aminated m-HfO2(001) (3.8 μ-NH2 nm⁻², 3.8 μ-OH nm⁻²), C atom (bonded to 3 H and C; C-C 1.48 Å) of intact adsorbed acetylacetone (enol), coverage 0.95 × 10¹⁴ cm⁻²; PBEsol ΔSCF on r²SCAN+rVV10 geometries (remark: its lab check passed, but had no case like this; the surface is metastable, as it has a lower form; at best metastable, as a reacted form is lower); C 1s core ionization energy (relative to the vacuum level of the surface with no adsorbate, calibrated using one experimental peak) 290.92 eV
pristine AlN(10-10), C atom (in C6H14N; bonded to 3 H and C; C-C 1.53 Å; one of 2 alike) of the adsorbed product of the step SiH3(NiPr2) → SiH3* + NiPr2*, coverage 1.08 × 10¹⁴ cm⁻²; r²SCAN ΔSCF on r²SCAN+rVV10 geometries (remark: its lab check passed, but had no case like this; the product may have lower forms); C 1s core ionization energy (relative to the vacuum level of the surface with no adsorbate, calibrated using one experimental peak) 290.02 eV